With PET-OMat, harmonic, on a structure that the potential relaxed and DFT didn't, we obtain for the zinc hafnium nitride Zn$_4$HfN$_4$ [C2/m, no. 12] a lowest optical phonon at Γ (negative if imaginary) by a learned potential of 56 cm⁻¹, a highest phonon at Γ without the LO shift by a learned potential of 681 cm⁻¹, a lowest phonon among the waves that double the cell (negative if imaginary) by a learned potential of 23 cm⁻¹, a most imaginary phonon (negative, or 0 if there is none) by a learned potential of 0 cm⁻¹, a top of the phonon spectrum by a learned potential of 713 cm⁻¹ and a mean phonon frequency by a learned potential of 292 cm⁻¹.
Calculations on Ga2IrO5 [C2/m] with r2SCAN yield a magnetic moment of 0.00 μB/atom.
With r2SCAN, we obtain for the tin germanide Sn$_5$Ge$_4$ [P-3, no. 147] a formation energy of 0.03 eV/atom.
Calculations on the tungsten rhenium osmium boride W$_2$Re$_3$Os$_4$B [P6$_3$/mmc, no. 194] (spin polarization neglected) with r2SCAN yield a volume of 13.8 Å³/atom.